Computed values

ordered Sn0.2Si0.8 (space group I41/a, no. 88)
functional: r²SCAN+rVV10
shear modulus: 56 GPa
Young's modulus: 138 GPa